According to r²SCAN, Be_W in a-W50Si20N30 (mean over sites) (remark: a learned potential made the glass) has a magnetic moment of Be of 0 μ_B and a first-neighbour distance of the Be atom of 1.68 Å.

At the r2SCAN+rVV10//rev-vdW-DF2 level, the reaction SiH3CH3* → CH3* + SiH3* on Si-terminated MnP-type RhSi(011) (axes b < a < c) precovered with 10.1 F per nm² (1.58 nm² cell) (remark: the same calculation in rev-vdW-DF2 missed its lab check on clean surfaces' barriers; the layer has a lower arrangement that the search missed; the saddle has no imaginary mode on a rigid slab; the surface itself rearranges; counts from the reactant's rearranged layer; the top may be too high, as its layer is in a higher form than the reactant's; may include a further rebuilding of the surface) shows an apparent activation energy relative to the gas-phase reactant of 0.95 eV.

According to rev-vdW-DF2, N2 adsorbed on Ru(0001) precovered with 1,5-cyclooctadiene at 1.3 molecules per nm² (1.59 nm² cell, cod: 1,5-cyclooctadiene) has a total net Bader charge summed over the adsorbate atoms of -0.31 e, a ΔΦ_ads of 0.10 eV and an ω_max of the adsorbate (harmonic) of 2088 cm⁻¹.

According to rev-vdW-DF2, the reaction Al(iPr-amd)(CH3)* → Al(iPr-amd)* + CH3* on Al/Cu-terminated θ-CuAl2(101) (iPr-amd: N,N'-diisopropylacetamidinate) has a length of the breaking Al-C bond in the transition state of 2.53 Å, a ν_imag of the transition state (magnitude, slab frozen) of 76 cm⁻¹, a net adsorbate charge at the transition state from Bader analysis of 0.35 e and an E_ZPE(TS) − E_ZPE(IS) of -0.01 eV.

According to HSE, Nb on La's site in rhombohedral LaAlO3 (R-3c) (remark: less sure for a partly filled d or f shell; r2SCAN misplaces the host's 4f levels; the host's gap may be too narrow) has a (2+/+) level relative to the valence band maximum of 2.77 eV, a (2+/+) level's depth below the conduction band minimum of 2.71 eV, a (+/0) level relative to the valence band maximum of 3.37 eV, a (+/0) level's depth below the conduction band minimum of 2.11 eV, a (0/-) level relative to the valence band maximum of 4.95 eV and a (0/-) level's depth below the conduction band minimum of 0.53 eV.

According to r²SCAN, indium-site manganese in bixbyite indium sesquioxide (Ia-3) (C2-symmetric In site, charge +1, 3 unpaired electrons) has an off-center displacement of Mn of 0.04 Å.

At the RPBE//r2SCAN+rVV10 level, the reaction ZnEt2 → ZnEt* + Et* (dissociative adsorption) on h-BN monolayer (1.35 nm² cell) (remark: r2SCAN+rVV10 missed its lab check on barriers) shows an intrinsic activation energy (adsorbed state to transition state) of 1.77 eV, an energy of the activated complex with the isolated reactants taken as zero of 2.11 eV, a reverse activation energy of 0.12 eV and a maximum cumulative rise in energy from any state to a later one on the reaction profile, net of any dips of 2.11 eV.

According to optB88-vdW//rev-vdW-DF2, the dissociation of adsorbed CH3C(CH)O into adsorbed CH3CCH and O on the Co/Si-terminated CoSi2(110) surface (remark: the same calculation in rev-vdW-DF2 missed its lab check) has an ETS − EIS, with the adsorbed reactant as initial state of 0.51 eV.

According to r2SCAN+rVV10, the reaction O-H* + SnMe4 → O-SnMe3* + CH4 (first ligand exchange) on α-cristobalite SiO2(101) at a hydroxyl coverage of 4.9 nm⁻² (one OH per silanol Si) (1.63 nm² cell) has a product bond length r(Sn–O) for the newly formed bond of 2.03 Å.

At the r²SCAN level, an ordered substitutional alloy with O occupying 1/8 of the N sites in AlN (aluminium nitride) (P63mc) (wurtzite structure, neutral Al8N7O cell of symmetry P1, in tension along [0001], other stresses relaxed) (remark: the cell distorts with no load, and only one orientation of that was followed; a metastable form, as the cell has a lower one with no load) shows a d(Al–N) of the most stretched bond at tensile strain ε = 12.5% of 2.146 Å, a d(Al–N) of the most stretched bond at tensile strain ε = 13.3% of 2.174 Å and a d(Al–N) of the most stretched bond at tensile strain ε = 13.6% of 2.186 Å.

At the r2SCAN+rVV10 on rescaled rev-vdW-DF2 geometries level, boron diffusion from below toward the Rh(110) surface (1.6 B atoms/nm², from its most stable site up to 2.15 Å deep to that on the surface) (remark: not checked against measurements; a host atom moved far off its site) shows an overall activation barrier Ea (not ZPE-corrected) of 0.16 eV.

According to rev-vdW-DF2, the band of the rock of CH3 bonded to C (mixed with the skeletal bend at Mo bonded to three N and Si; skeletal bend at C bonded to three C and N; the 4th highest in wavenumber of 5 such; one mode per cell) at the reacting site after the step Si-H* + Mo(NtBu)2(NMe2)2 → Si-Mo(NtBu)2(NMe2)* + HNMe2 on Si(100)-(2×1), with one H on each dimer atom (1.2 nm² cell) (remark: the product may have lower forms) has a harmonic frequency of 527 cm⁻¹.

According to r2SCAN+rVV10//rev-vdW-DF2, the reaction Sc(Me-amd)3* → Sc(CH3NC(CH3)NCH2)(Me-amd)2* + H* on Al/Sc-terminated Al3Sc(111) precovered with 6.9 H per nm² (2.03 nm² cell, Me-amd: N,N'-dimethylacetamidinate) (remark: the same calculation in rev-vdW-DF2 missed its lab check on clean surfaces' barriers; the layer rearranges into a higher form than its reference, and a lower one may exist; the search may have missed a lower arrangement of the layer; it binds differently on the clean surface) has a ΔΔE_TS (covered − clean, each vs. gas phase) of 0.98 eV.

According to rev-vdW-DF2, SiCl4 adsorbed on Ni/Si-terminated NiSi(111) precovered with 1.9 (Cp) per nm² (1.54 nm² cell) (remark: this method missed its lab check on clean surfaces) has an adsorption energy E_ads (negative = bound) of -0.49 eV.

At the HSE level, near-interface Zn_Si in an a-SiO2/a-InGaZnO4 stack (1.1 Å into the amorphous SiO2 from interface 1, at a site bonded to 4 O) (remark: one site in one model; this method missed its lab check) shows an isotropic HFCC (17O) of the atom with the largest spin population, charge state -1 of -50.2 MHz.

At the HSE level, the gallium-scandium pair (Ga_Si–Sc_Si) in 4H-carborundum (4H polytype, charge -1, spin 1/2, on the hexagonal site of Si and the quasi-cubic site of Si, about Cs symmetry, nucleus: C with 3 Si at 1.84 to 1.85 Å and 1 Ga at 1.98 Å, 3.11 Å from the atom with the most spin, mean of 2 alike) shows an isotropic ¹³C hyperfine coupling constant of 4.61 MHz, a b(¹³C) (where A∥ = a + 2b) of 3.30 MHz, a Voronoi spin population of the atom of 0.029 electrons, a s contribution to the site's PAW-sphere spin magnetisation of 0.001 electrons and a spin-up minus spin-down p occupation in the atom's PAW sphere of 0.017 electrons.

At the ωB97M-V/SMD//B3LYP-D4 level, the aqueous GeH2(GeH3)-H + NH2O⁻ reaction (Ge–H scission in a cluster model of Ge) (3 further explicit waters, etchant at 1 mol/L, associative path) (remark: this method missed its lab check; ωB97M-V's barriers for Ge and SiGe are far above those from measured etch rates) shows a ΔG‡ at 25 °C (maximum rise in G from the reactants or any prior minimum) of 119.9 kJ/mol, a log10 of the per-bond transition state theory rate in s⁻¹ at 25 °C in 1 M etchant of -8.2 and a base-10 logarithm of the second-order rate constant per bond in L/(mol·s) from the Eyring equation at 25 °C and infinite dilution of -8.2.

At the LAK on r2SCAN geometries level, an O atom (bonded to 2 Ga and 1 Zn; 3.51 Å from the defect) at interstitial H (charge -1; as H on metal; nearest metals Ga at 1.6 Å, Ga at 3.3 Å, Ga at 3.4 Å, Ga at 3.5 Å and Ga at 3.5 Å) in amorphous Ga-Zn oxide (Ga:Zn = 2:1) (remark: such values missed their lab check; a learned potential made the glass; usually not the lowest form at this charge) shows a C_Q(¹⁷O) of 4.88 MHz.

According to PBE0-D3(BJ)//ωB97X-D3(BJ), an intermediate in the gas-phase ligand-exchange reaction PtH3F3 + SiH4 → PtH4F2 + SiH3F (triplet, whose only reacting bonds are the old Pt-F and the new Si-F) (remark: not checked against measurements; a species has a lower, rearranged form; strong spin-orbit coupling is left out) has a ΔH(298 K) relative to separated reactants of -173.2 kJ/mol.

At the r2SCAN+rVV10 level, the etch step (*As)2(*AsBr)InBr → the surface without it + InBr(g) (InBr leaving; once the site has reacted with 1 Br2) on bare In0.5Ga0.5As(110) (1.46 nm² cell) (remark: not checked against measurements; the alloy is an ordered stand-in) shows a ΔEr for forming the separated products of 2.74 eV and a desorption energy of the product molecule of 1.27 eV.

According to GGA-PBEsol, the band of the symmetric N-H stretch of hydrogen-bonded NH2 bonded to Hf and Si (one mode per cell) at the reacting site after the step N-H* + HfCl4 → N-HfCl3* + HCl on β-Si3N4(0001) with NH2 and NH coverages of 6.0 and 6.0 nm⁻² (1.5 nm² cell) (remark: not checked against measurements; the product may have lower forms) has a surface-normal component of the infrared intensity per cell of 0.2 km/mol.

According to r2SCAN ΔSCF on HSE06 geometries, a Ge atom (bonded to 1 Si at 2.41 Å and 2 Ge at 2.46 to 2.52 Å; 2.1 Å from the defect's centre; 6.2 Å into the Si0.5Ge0.5 from the interface) at a Si vacancy (charge -1; spin moment 1 μB; 4.9 Å into the Si0.5Ge0.5 from the interface) in a stack of pseudomorphic Si0.5Ge0.5/Si(001) (remark: atoms' shifts narrowly missed their lab check; one small model of the interface; the mean of any spin-split line) has an EB(Ge 2p) − ⟨EB⟩(Ge 2p inside defect-free Si0.5Ge0.5) of -0.75 eV.

At the HSE06 on r2SCAN geometries level, an O atom (bonded to 1 Ga and 3 Zn; 3.31 Å from the defect) at an O vacancy (charge +2; the missing O was bonded to 4 Zn; nearest metals Zn at 2.1 Å, Zn at 2.4 Å, Zn at 2.5 Å, Zn at 2.5 Å and Zn at 3.0 Å) in amorphous GaZnO_x (Ga/Zn = 1/5) (remark: such values missed their lab check; a learned potential made the glass; the sign means little, as η is near 1) shows a C_Q(¹⁷O) of 2.45 MHz.

At the HSE06 on r2SCAN geometries level, an O atom (bonded to 2 Ga and 1 Zn; 2.85 Å from the defect) at an O vacancy (charge 0; the missing O was bonded to 2 Ga and 1 Zn; nearest metals Ga at 1.4 Å, Ga at 1.6 Å, Zn at 2.3 Å, Ga at 2.8 Å and Ga at 3.2 Å) in amorphous GaZnO_x (Ga/Zn = 5/1) (remark: such values missed their lab check; a learned potential made the glass) shows a C_Q(¹⁷O) of 5.52 MHz.